Simulation summary

1. Na$_4$InGa$_3$Bi$_2$Sb$_{14}$ in Pm, monoclinic, (10$\bar{3}$) face: r²SCAN+rVV10 (remark: may be polar) surface energy γ 0.54 J/m^2
2. TaNb$_6$Al in I4/mmm, tetragonal, (100) face: r2SCAN meta-GGA surface energy γ 2.44 J/m^2
3. HgCdAs2P2 in P41, (113) surface: r2SCAN meta-GGA (remark: perhaps lowered by a distortion) surface energy γ 0.52 J/m^2
4. NiMn(BO$_3$)$_2$ in R$\bar{3}$, rhombohedral, (10$\bar{1}$7) face: r²SCAN+U (remark: may be polar) surface energy γ 1.25 J/m^2
5. Rb$_4$Bi$_3$SbF$_{16}$ in P1, triclinic, (10$\bar{1}$) face: DFT (PBEsol) surface energy γ 0.28 J/m^2
6. Sc$_3$HfTe$_4$ in P$\bar{3}$m1, trigonal, (10$\bar{1}$2) face: r2SCAN meta-GGA surface energy γ 0.56 J/m^2
7. 24R-SiC in R3m, (10-11) surface: r2SCAN meta-GGA (remark: may be polar) surface energy γ 3.60 J/m^2; vs experiment: SiC (hexagonal, P63mc): mean surface energy = 3 J/m²
8. NiAs-type MnSe, (10$\bar{1}$0) face: r2SCAN meta-GGA surface energy γ 0.60 J/m^2